Calculated properties

monoclinic CoMnP₆ in C2/m by DFT-r2SCAN => unsigned quadrupole coupling constant (QCC) of Co 22.7 MHz, highest-frequency Co NQR line 4.85 MHz
monoclinic Ac₄CaSe₇ in Cm by r²SCAN+rVV10 => average QTAIM charge of Ca 1.51 e, average QTAIM charge of Ac 2.01 e, average QTAIM charge of Se -1.36 e
orthorhombic Co₃Ga₈Pt₂ in Cmmm by DFT-r2SCAN => average QTAIM charge of Co -0.45 e, average QTAIM charge of Pt -1.24 e, average QTAIM charge of Ga 0.48 e
triclinic FeO₇P₂Zn in P-1 by r²SCAN+U => 11 component of the elastic stiffness tensor in Voigt notation 129 GPa, 12 component of the elastic stiffness tensor in Voigt notation 108 GPa, 13 component of the elastic stiffness tensor in Voigt notation 75.1 GPa, 22 component of the elastic stiffness tensor in Voigt notation 260 GPa, 23 component of the elastic stiffness tensor in Voigt notation 97.0 GPa, 33 component of the elastic stiffness tensor in Voigt notation 186 GPa